First-principles data

scalar-relativistic Hartree-Fock predicts that the Tl–Bi pair (neutral atoms, isolated) (lowest electronic state found, head-on collision, vs. center-of-mass energy) (remark: not checked against measurements) has a distance of closest approach (at 300 eV) of 1.092 Å, a distance of closest approach (at 1000 eV) of 0.826 Å and a distance of closest approach (at 3000 eV) of 0.615 Å.

scalar-relativistic PBE0 predicts that the Al–I pair (neutral atoms, isolated) (lowest electronic state found, head-on collision, vs. center-of-mass energy) (remark: not checked against measurements) has a distance of closest approach (at 1 eV) of 1.866 Å, a distance of closest approach (at 3 eV) of 1.789 Å, a distance of closest approach (at 10 eV) of 1.617 Å, a distance of closest approach (at 30 eV) of 1.373 Å, a distance of closest approach (at 100 eV) of 1.051 Å and a distance of closest approach (at 300 eV) of 0.795 Å.

scalar-relativistic LDA predicts that the H–Sb pair (neutral atoms, isolated) (lowest electronic state found, head-on collision, vs. center-of-mass energy) (remark: not checked against measurements) has a distance of closest approach (at 1 eV) of 1.201 Å, a distance of closest approach (at 3 eV) of 1.128 Å, a distance of closest approach (at 10 eV) of 0.975 Å, a distance of closest approach (at 30 eV) of 0.772 Å, a distance of closest approach (at 100 eV) of 0.533 Å and a distance of closest approach (at 300 eV) of 0.357 Å.

scalar-relativistic r²SCAN predicts that the Li–I pair (neutral atoms, isolated) (lowest electronic state found, head-on collision, vs. center-of-mass energy) (remark: not checked against measurements) has a distance of closest approach (at 1000 eV) of 0.3396 Å and a distance of closest approach (at 3000 eV) of 0.2061 Å.

scalar-relativistic PBE0 gives the Ne–Cr pair (neutral atoms, isolated) (lowest electronic state found, head-on collision, vs. center-of-mass energy) (remark: not checked against measurements) a distance of closest approach (at 1000 eV) of 0.4019 Å and a distance of closest approach (at 3000 eV) of 0.2506 Å.

scalar-relativistic CCSD(T) predicts that the Cl–Cs pair (neutral atoms, isolated) (lowest electronic state found, head-on collision, vs. center-of-mass energy) (remark: not checked against measurements) has a distance of closest approach (at 1000 eV) of 0.595 Å and a distance of closest approach (at 3000 eV) of 0.401 Å.

scalar-relativistic CCSD(T) predicts that an isolated pair of neutral P and As atoms (lowest electronic state found, head-on collision, by centre-of-mass energy) (remark: not checked against measurements) has a distance of closest approach (at 1000 eV) of 0.4991 Å and a distance of closest approach (at 3000 eV) of 0.3287 Å.

scalar-relativistic r²SCAN gives the K–Zr pair (neutral atoms, isolated) (lowest electronic state found, head-on collision, vs. center-of-mass energy) (remark: not checked against measurements; r2SCAN's free Zr atom has a configuration that isn't the lowest in CCSD(T)) a distance of closest approach (at 1 eV) of 2.263 Å, a distance of closest approach (at 3 eV) of 1.992 Å, a distance of closest approach (at 10 eV) of 1.684 Å, a distance of closest approach (at 30 eV) of 1.392 Å and a distance of closest approach (at 100 eV) of 1.072 Å.

scalar-relativistic PBE0 gives an isolated pair of neutral Si and Br atoms (lowest electronic state found, head-on collision, by centre-of-mass energy) (remark: not checked against measurements) a distance of closest approach (at 1000 eV) of 0.501 Å and a distance of closest approach (at 3000 eV) of 0.3281 Å.

scalar-relativistic PBE0 predicts that the H–Rb pair (neutral atoms, isolated) (lowest electronic state found, head-on collision, vs. center-of-mass energy) (remark: not checked against measurements) has a distance of closest approach (at 1000 eV) of 0.1751 Å and a distance of closest approach (at 3000 eV) of 0.0918 Å.

scalar-relativistic MP2 predicts that the Re–Pb pair (neutral atoms, isolated) (lowest electronic state found, head-on collision, vs. center-of-mass energy) (remark: not checked against measurements; lacks spin-orbit coupling, which matters here) has a distance of closest approach (at 1 eV) of 2.161 Å, a distance of closest approach (at 3 eV) of 2.044 Å, a distance of closest approach (at 10 eV) of 1.835 Å and a distance of closest approach (at 100 eV) of 1.299 Å.

scalar-relativistic PBE0 gives an isolated pair of neutral Fe and Re atoms (lowest electronic state found, head-on collision, by centre-of-mass energy) (remark: not checked against measurements) a distance of closest approach (at 300 eV) of 0.845 Å, a distance of closest approach (at 1000 eV) of 0.640 Å and a distance of closest approach (at 3000 eV) of 0.4648 Å.